DFT results

When a (010)-oriented surface of monoclinic AlGa₂NAs₂ in Cm (film thickness 5.6 Å) is calculated with DFT-r2SCAN, the avg. NN distance r_NN is 2.071 Å, the film thickness (nucleus to nucleus) is 4.428 Å and the closest atom–atom distance is 1.793 Å.

We ran AM05 on cubic WCrMn₄ intermetallic in F4̄3m and found that its mean density of states in a window of roughly ±0.4 eV centred on E_F is 1.370 states/eV per atom.